Calculated properties

Compound & Symmetry & System & Method & Remark & Calculated electronic band gap [eV] \\
\hline
CoPt2O6 & P-31m & (10-11) surface, 12.0 Å film & HSE06 & doubtful & 0.31 \\
Ti$_2$Nb$_3$N$_5$ & C2/m, monoclinic & - & HSE06 & - & 0.00 \\